Simulation summary

1. intermetallic ZrCuIn (space group No. 216): DFT-PBEsol minimum optical phonon frequency ω_min at the Γ point (imaginary modes negative) 176.5 cm^-1